Simulation summary

free-standing (001) slab of polar orthorhombic (Pca21) ZrO2 with 6 cation layers, polar c axis, F⁻ adsorption on the positive face and F-for-O substitution on the negative face, 1 of each per 27 Å² surface cell by r2SCAN on r2SCAN+rVV10 geometries (remark: not checked against measurements; rough, as the bare film leaves this phase) → reaction energy ΔE_r of the bare film with HF, releasing H2O, per pair of charges placed on the faces (negative if exothermic) -1.447 eV